Calculated properties

ZnPt4S5 (I-4m2), temperature: 300
functional: r2SCAN
c-axis lattice thermal conductivity at room temperature from the Boltzmann transport equation with r2SCAN: 19.57 W/m·K

Rb4Re2O9 (P1), gap: G0W0, wavelength: 470, thickness: 500
functional: G0W0 from r²SCAN
calculated target G0W0 bandgap for the scissors-shifted spectrum: 5.29 eV